DFT results

AlB2-type MgB2 (P6/mmm), -2.4% biaxial strain in the (11-20) plane, other dimensions held by PET-OMat-S (machine-learned potential) => energy relative to the unstrained cell 15.05 meV/atom, mean in-plane stress, positive in tension -10.63 GPa